formula, space group, case, method, result
C15 Laves phase BaPt2, -, -, r2SCAN meta-GGA, energy of formation -0.86 eV per atom
CrCo2Pt9, P4/mmm, -, r2SCAN meta-GGA, states at the Fermi level 1.08 per eV per atom
B2 Rh7 Sr3, R-3m, -, r2SCAN meta-GGA, colour CIELAB (L*) 81; colour CIELAB (a*) 1; colour CIELAB (b*) 13; colour CIELAB (C*) 13
Hf2 In1 P1, R3m, -, r2SCAN meta-GGA, states at Fermi level with spin-orbit coupling 0.42 per eV per atom
Sc4FeRh5, P4/mmm, -, r²SCAN + SOC, magnetic anisotropy constant -0.67 MJ/m³; magnetic anisotropy energy -0.67 meV per magnetic atom
Cl5 H3 Ir1 K2 N1, Pnma, -, r2SCAN meta-GGA, nearest neighbours (N–H) 1.02 Å; nearest neighbours (Ir–N) 2.04 Å; nearest neighbours (H–Cl) 2.33 Å; nearest neighbours (Ir–Cl) 2.36 Å; nearest neighbours (K–Cl) 3.17 Å
YRh6Sb4, P-6m2, -, r2SCAN meta-GGA, field gradient Vzz (Y) -3.24 ×10²¹ V/m²; field gradient's asymmetry (Y) 0.00
Li2EuSiSe4, I-42m, -, r2SCAN meta-GGA, net moment 0.00 μB per atom
ordered Sr0.5Ca0.5SnAs, P4mm, 119Sn Mössbauer spectroscopy, r²SCAN+rVV10, mean isomer shift against CaSnO3 or SnO2 2.34 mm/s
AuRu(SO4)2, P-1, -, r²SCAN shifted to the HSE06 gap, theoretical onset above band gap 0.36 eV; onset of direct absorption at 10 per μm 3.19 eV; direct absorption at 589 nm 0.00 per μm; efficiency of an ideal solar cell 0.5 μm thick by direct absorption 6.9 %
Y2RuSnSi, C2/m, 119Sn Mössbauer spectrum, r2SCAN meta-GGA, isomer shift against CaSnO3 or SnO2 (Sn) 1.79 mm/s; quadrupole splitting (Sn) -1.22 mm/s; field gradient Vzz (Sn) 14.7 ×10²¹ V/m²; field gradient's asymmetry (Sn) 0.15
Rb4Ag2BiSb, Amm2, -, r²SCAN+rVV10, hole mass (along c) 2.4 m_e; hole mass (along a) 2.4 m_e; hole mass (along b) 6.0 m_e
SnSb4O12, I4/mmm, -, HSE06 hybrid DFT, theoretical least direct gap 2.65 eV; theoretical band gap with spin-orbit coupling 2.55 eV; theoretical least direct gap with spin-orbit coupling 2.66 eV
Nb1 Po2 Rb3 Se2, Fmm2, -, r²SCAN+rVV10, mean Bader charge (Rb) 0.79 e; mean Bader charge (Nb) 1.51 e; mean Bader charge (Po) -0.95 e; mean Bader charge (Se) -0.99 e
Ca1 Cr2 O10 P2, Fddd, -, r²SCAN+U, density 3.78 g/cm³
Fe3Co, Immm, -, r2SCAN meta-GGA, log moment slope with log volume 0.47; hydrostatic bulk modulus 190 GPa